First-principles data

aqueous cleavage of the Si-N bond of Si(NH2)2F-NHSiH3 (a cluster model of silicon nitride) by HO2⁻ (keeping its O-O bond), 3 further explicit waters, etchant at 1 mol/L, associative path by ωB97M-V/SMD//B3LYP-D4 (remark: this method missed its lab check) → electronic energy of the pre-reaction complex with respect to the separated reactants -43.9 kJ/mol, electronic energy of the first transition state (Si-O bond formation) relative to the separated reactants -32.8 kJ/mol, relative electronic energy of the first intermediate (adduct, separated reactants = 0) -86.5 kJ/mol, electronic energy of TS2 (H transfer) relative to the separated reactants -43.8 kJ/mol, INT2 (adduct) electronic energy relative to infinitely separated reactants -46.7 kJ/mol, relative electronic energy of TS3 (Si-N scission, separated reactants set to zero) -29.9 kJ/mol
Cu3P (P-3m1), r2SCAN structure by r²SCAN (remark: the lattice has imaginary phonons at 295 K in one or more functionals) → ⟨vF⟩ 7.23 ×10⁵ m/s
SiH3SiHSiH3 adsorbed on Si-terminated ZrSi2(021) (axes c < a < b) by rev-vdW-DF2 (remark: this method missed its lab check) → formation energy ΔEf with respect to gaseous SiH4 and H2 -1.46 eV
silicon dangling bond backed by three silicon atoms near the interface between nitrided SiO2 and (001) silicon, 1.4 Å into the Si from interface 1, Fermi level at the VBM of Si, against H2 molecules by r²SCAN (remark: one site in one model; not checked against measurements) → formation energy of the defect in charge state +1 relative to the same site passivated by hydrogen 1.47 eV, formation energy of the defect in charge state 0 relative to the same site passivated by hydrogen 1.14 eV, formation energy of the defect in charge state -1 relative to the same site passivated by hydrogen 1.71 eV
bare Si(100) in the p(2×2) buckled-dimer reconstruction, Si atom (in SiH3; bonded to 3 H, and to Si of the surface; one of 2 alike) of reacted Si2H6 (split into 2 × SiH3 (on Si)), coverage 0.85 per nm² by HSE06 ΔSCF on r2SCAN+rVV10 geometries (remark: not checked against measurements; other products may be lower) → Si 2p3/2 core-electron binding energy shift (ΔCEBE) relative to Si bound to 3 H and Si in an isolated Si2H6 molecule -1.66 eV
gas-phase reaction Sc(iPr)3 → Sc(iPr)2 + iPr by PBE0-D3(BJ) → r(Sc-C), leaving ligand, reactant geometry 2.183 Å, summed Wiberg-Mayer bond order to the departing ligand 0.70, relaxed force constant of the breaking bond 162 N/m, q_Bader(LG), reactant (LG = leaving group) -0.61 e, non-ZPE-corrected dissociation energy to fragments in their unrelaxed geometries 301 kJ/mol
CaCdGe (P-62m, #189), r2SCAN structure by r2SCAN+SOC + Boltzmann transport with a constant mean free path (remark: not checked against measurements; its Fermi surface is small, so slight doping could change this greatly) → orbital magnetoresistance with the field perpendicular to the current (three-axis average, field × mean free path = 100 T nm) 4.0 %, orbital magnetoresistance with the field perpendicular to the current (three-axis average, field × mean free path = 1000 T nm) 220 %, orbital contribution to the longitudinal magnetoresistance at Bλ = 100 T nm, averaged over x, y and z 1.0 %, orbital contribution to the longitudinal magnetoresistance at Bλ = 1000 T nm, averaged over x, y and z 16 %
anatase (titanium(IV) oxide), Cr substitutional on Ti (Cr_Ti), in its lowest form at each charge by DD-r2SCAN (remark: the supercell may bias an open shell's anisotropy; not checked against measurements) → dΔE_f/dε for (001) in-plane biaxial strain (positive in tension), q = -1, εF = 0 at the VBM -87 meV/%, first derivative of the defect formation energy with respect to tensile strain, [100] uniaxial stress, q = -1, Fermi level pinned at the top of the valence band -35 meV/%
dissociation of adsorbed CH3Cl into adsorbed CH3 and an adsorbed Cl atom on Si-terminated PtSi(011) (axes b < a < c) by rev-vdW-DF2 (remark: this method missed its lab check) → energy barrier for the surface reaction from the adsorbed initial state 0.51 eV, energy of the activated complex relative to the reactant in the gas phase 0.18 eV
wurtzite gallium mononitride, Cu substitutional on Ga (Cu_Ga), charge 0, spin 1, about Cs symmetry, nucleus: Ga with 4 N at 1.94 to 1.96 Å, 3.23 Å from the atom with the most spin by PBEsol on HSE06 geometries (remark: the sign means little, as η is near 1) → nuclear quadrupole coupling constant (NQCC) of gallium-69 4.84 MHz
Sr-Sn co-doped wurtzite GaN with 4.17% Sr and 4.17% Sn on the cation sites, stress-free, one quasi-random Ga44Sr2Sn2N48 cell, single domain by LDA (remark: the same calculation in r2SCAN+rVV10 missed its lab check) → piezoelectric charge coefficient (d33) 3.4 pm/V, piezoelectric charge coefficient (d31) -1.8 pm/V, piezoelectric charge coefficient (d15) -4.1 pm/V, d33,f of a substrate-clamped film along the c axis 2.41 pm/V
α-cristobalite SiO2(101) slab bearing 4.9 NH2 per square nanometer of surface, band of the umbrella of CH3 bonded to C (3 modes per cell) at the reacting site after the step N-H* + Hf(NEtMe)4 → N-Hf(NEtMe)3* + HNEtMe, 1.6 nm² cell by r2SCAN+rVV10 (remark: such values missed their lab check in r2SCAN+rVV10; one of several forms of this termination; the product may have lower forms) → intensity-weighted average harmonic wavenumber 1387 cm-1
CH2-bridged OSG (SiCOH) with CH2 at 25% of the bridging sites (modeled as Si32C16O48H32), one NH3 molecule, at one cell's bottleneck, centred 1.67 Å from the nearest atom of the undisturbed glass, closest contact H to O 2.08 Å by rev-vdW-DF2 on r2SCAN+rVV10 geometries (remark: not checked against measurements; the glass is a bond-switching model) → energy barrier for permeation from the gas phase to the highest saddle point on the most favourable path through the glass 0.12 eV, migration barrier from the lowest-energy site to the highest saddle point on the most favorable path through the glass 0.53 eV
amorphous indium zinc oxide with an atomic In:Zn ratio of 1:3, O atom (bonded to 2 In and 2 Zn; 3.33 Å from the defect) at an O vacancy holding one H (charge -1; as H on metal; the missing O was bonded to 4 Zn; nearest metals Zn at 1.3 Å, Zn at 1.7 Å, Zn at 1.7 Å, Zn at 2.8 Å and In at 3.3 Å) by HSE06 on r2SCAN geometries (remark: such values missed their lab check; a learned potential made the glass; it may ionize in a larger cell; metals trap two of the electrons, and in HSE06 such forms are almost never as stable as charge +1; includes a lasting rearrangement of the glass) → C_Q (e²qQ/h) of ¹⁷O 2.16 MHz
hexagonal lanthanum sesquioxide (P-3m1, #164), Er substitutional on La (Er_La), with chemical potentials relative to the elements of 0 eV for Er and 0 eV for La by r2SCAN with HSE06 band edges (remark: the guest's 4f shell is frozen; not checked against measurements) → E_f(q = +2, EF = E_VBM) -1.65 eV, E_f(q = 0, EF = E_VBM) 0.03 eV, E_f(q = -1, EF = E_VBM) 4.90 eV, formation energy with the Fermi level at midgap 0.03 eV
initially unpassivated, dimerized germanium (100) in the buckled p(2×2) structure, after adsorbing 18.8 oxygen atoms per nm², 1.28 nm² cell by r2SCAN+rVV10 (remark: a rebuilt layer, which a real surface needn't reach; from a provisional projection) → mean ICOHP in the starting surface of the germanium–germanium back bonds that remain intact, surface Ge subsequently bonded to 1 added O -5.11 eV, mean ICOHP of the intact Ge–Ge back bonds after modification, for surface Ge bonded to 1 added O -5.20 eV